{"compound": "rhombohedral GeSiCSn(11-20) surface", "space_group": "R3m", "system": "11.2 Å slab", "method": "PBEsol", "DOS within ~0.2 eV of E_F [states/eV per atom]": 0.175}